1. BF3 adsorbed on the Mo (321) facet: detailed balance with unit sticking on optB88-vdW//rev-vdW-DF2 (remark: the same calculation in rev-vdW-DF2 missed its lab check on binding energies) log10 of the thermal desorption rate constant k_des in s⁻¹ at 200 °C 8.1, log10 of the thermal desorption rate constant k_des in s⁻¹ at 300 °C 9.4, log10 of the thermal desorption rate constant k_des in s⁻¹ at 400 °C 10.3